DFT results

* a free-standing (100) film of 8 cation layers cut from tetragonal (P42/nmc) HfO2, indexed on a 3.6 × 3.6 × 5.2 Å cell, with 1 × (O replaced by 2 F) on each face per 37 Å² cell: LDA on r²SCAN+rVV10 geometries (remark: not checked against measurements; it may have no barrier to the lower form; only metastable) surface energy per unit area (mean of both faces, relative to the crystal and free HF and H2O at 0 K) 0.46 J/m², abs. face-to-face vacuum-level offset 0.00 eV